formula & case & theory & remark & result \\
\hline
hexagonal Lu(10-10) on orthorhombic SrSnO3(010) & - & r2SCAN+rVV10 with HSE06 band edges & this method failed a lab check: a barrier's change between two metals on one substrate & electron barrier height -0.57 eV; hole barrier height 4.14 eV \\
tetragonal Nb3Si(120) on cubic Si(100) & - & r2SCAN+rVV10 with HSE06 band edges & this method failed a lab check: a barrier's change between two metals on one substrate & electron barrier height 0.49 eV; hole barrier height 0.62 eV \\
Si(100) covered by ScSi, with segregated B & - & r2SCAN with HSE06 band edges & this method failed its lab check & electron barrier height 0.43 eV; hole barrier height 0.69 eV \\
Y3Si5(0001)/Si(111) interface with Ge substituted for Si & incorporated dose: 1.3x10^14 at/cm2 & r²SCAN & an idealized interface; this method failed its lab check & electron Schottky barrier height 0.09 eV; Schottky barrier height to p-type material, φBp 0.69 eV \\